SiAsTe3 (R-3), (10-14) surface, ending in Te over AsTe and Si | r2SCAN+rVV10 | outer atoms move out from slab middle (Te) -0.02 Å
VCu$_{3}$Te$_{3}$S (R3m) | r2SCAN with HSE06 band edges | p type limit above valence band -0.21 eV | n type limit below conduction band -0.08 eV
Ca2Co3O8 (P-1), (010) surface, ending in O over O and Ca | r2SCAN+U | filled surface states above valence top 0.14 eV | empty surface states below conduction bottom 0.20 eV | tensile surface stress averaged over directions 0.9 N/m
La6As3PS2 (C2/m), (100) surface, ending in La2AsS over La2AsP | r2SCAN+rVV10 | work function 2.76 eV
Ti$_{3}$Ba$_{4}$O$_{10}$ (Fmm2), C replacing O ($\mathrm{C_{O}}$), crystallographic site 8d, x/a = 0.24, y/b = 0, z/c = 0.27 | HSE06 hybrid DFT (remark: further charges may be stable) | transition level above valence band (+4/0) 2.69 eV | transition level below conduction band (+4/0) 1.15 eV | transition level above valence band (0/-2) 2.77 eV | transition level below conduction band (0/-2) 1.07 eV
VNbO$_{5}$ (Pnma), neutral vanadium-site vacancy ($\mathrm{v_{V}}$), V-rich conditions | r2SCAN meta-GGA | defect formation energy 11.81 eV
WCaON$_{2}$ (Pmc2$_{1}$), (010) facet, terminated by O over Ca, from the bulk band edges | r2SCAN meta-GGA | ionization potential 5.05 eV
rhombohedral Cs2LiScCl6 (R-3m), Gd incorporated on the Li sublattice | r2SCAN+rVV10 with HSE06 band edges (remark: further charges may be stable) | unpaired electrons outside 4f shells (charge +2) 0.00 | unpaired electrons outside 4f shells (charge +1) 1